Calculated properties

unsupported (110) nanosheet comprising 8 cationic layers of m-HfO$_{2}$ (P21/c), H$_{2}$O coverage of 4 per 38 Å² on each side by r2SCAN+rVV10 (remark: not checked against measurements) -> surface stress σ$_{s}$ parallel to the 5.25 Å side of the cell (+ tensile, − compressive) 0.28 N/m, surface stress σ$_{s}$ perpendicular to the 5.25 Å cell vector (negative if compressive) 0.13 N/m, shear surface stress abs(f$_{12}$) (axis 1 along the 5.25 Å lattice vector) 0.50 N/m